Computed values

With rev-vdW-DF2, we obtain for CH₂NH on N-terminated ε-TaN(101̄1) a shortest C–Ta bond length between adsorbate and surface of 2.26 Å, a shortest N–Ta bond length between adsorbate and surface of 2.15 Å, a d_C–H of the adsorbed species of 1.10 Å, a d_C–N of the adsorbed species of 1.46 Å and a d_N–H of the adsorbed species of 1.02 Å.